Simulation summary

Formula & System & Theory & Remark & Result \\
\hline
amorphous InGaZnO4 & O atom (bonded to 4 Zn; 2.17 Å from the defect) at interstitial H (charge -1; as a hydroxyl; nearest metals Zn at 2.3 Å, In at 2.4 Å, Zn at 2.4 Å, Zn at 2.5 Å and Zn at 2.8 Å) & HSE06 on r²SCAN geometries & such values missed their lab check; a learned potential made the glass; it may ionize in a larger cell; metals trap two of the electrons, and in HSE06 such forms are almost never as stable as charge +1; includes a lasting rearrangement of the glass & quadrupole coupling C_Q of ¹⁷O 1.85 MHz \\
amorphous InGaZnO_x (In/Ga/Zn molar ratio 5/1/6) & O atom (bonded to 2 In and 1 Ga; 2.72 Å from the defect) at interstitial H (charge -1; as H on metal; nearest metals Zn at 1.9 Å, In at 2.0 Å, In at 2.2 Å, Zn at 3.2 Å and Ga at 3.3 Å) & DFT (r2SCAN) & such values missed their lab check; a learned potential made the glass; usually not the lowest form at this charge & quadrupole coupling C_Q of ¹⁷O 5.10 MHz; field-gradient asymmetry η 0.40 \\
amorphous InGaZnO_x (In/Ga/Zn molar ratio 5/1/3) & O atom (bonded to 2 In, 1 Ga and 1 Zn; 3.92 Å from the defect) at interstitial H (charge -1; as a hydroxyl; nearest metals Zn at 2.4 Å, In at 2.6 Å, Zn at 2.6 Å, In at 2.7 Å and Zn at 2.9 Å) & LAK on r²SCAN geometries & such values missed their lab check; a learned potential made the glass; it may ionize in a larger cell; metals trap two of the electrons, and in HSE06 such forms are almost never as stable as charge +1; includes a lasting rearrangement of the glass & quadrupole coupling C_Q of ¹⁷O -1.77 MHz \\
amorphous InGaZnO_x (In/Ga/Zn molar ratio 4/2/3) & O atom (bonded to 1 In, 1 Ga and 1 Zn; 3.12 Å from the defect) at an O vacancy holding one H (charge +1; as H on metal; the missing O was bonded to 3 In and 1 Zn; nearest metals In at 2.1 Å, In at 2.3 Å, Zn at 2.3 Å, In at 2.4 Å and Zn at 3.2 Å) & DFT (r2SCAN) & such values missed their lab check; a learned potential made the glass & quadrupole coupling C_Q of ¹⁷O 5.40 MHz; field-gradient asymmetry η 0.42 \\
amorphous In-Ga-Zn oxide (In:Ga:Zn = 2:1:1) & O atom (bonded to 3 In and 1 Ga at 1.97 to 2.22 Å), defect-free, quenched sample 6 & HSE06 on r²SCAN geometries & such values missed their lab check; a learned potential made the glass & quadrupole coupling C_Q of ¹⁷O 3.69 MHz \\
amorphous In-Ga-Zn oxide (In:Ga:Zn = 2:1:2) & O atom (bonded to 1 In, 1 Ga and 2 Zn; 2.56 Å from the defect) at an O vacancy (charge +2; the missing O was bonded to 2 In, 1 Ga and 1 Zn; nearest metals Ga at 2.1 Å, Zn at 2.4 Å, In at 2.4 Å, In at 2.6 Å and Ga at 3.2 Å) & DFT (r2SCAN) & such values missed their lab check; a learned potential made the glass & quadrupole coupling C_Q of ¹⁷O 1.45 MHz; field-gradient asymmetry η 0.78 \\